First-principles data

HSE06 hybrid DFT run on baddeleyite-type hafnium(IV) oxide, hafnium-site tungsten adjacent to hafnium-site calcium (WHf–CaHf), charge -1, spin 1/2, about C1 symmetry, nucleus: W with 7 O at 1.90 to 2.22 Å, part of the defect and with the most spin (remark: transition-metal guests' couplings missed their lab check; much of the isotropic part may be the PAW potential's error; the PAW potential made test molecules' isotropic parts too large; the orbital term is left out, and may be large; the isotropic part lacks core polarization; in a test radical the isotropic part was over 25% off the all-electron value) finished: principal ¹⁸³W hyperfine coupling constant (smallest in magnitude) = -105 MHz, intermediate-magnitude principal value of A(¹⁸³W) = -203 MHz, tungsten-183 hyperfine interaction tensor eigenvalue of greatest magnitude = -223 MHz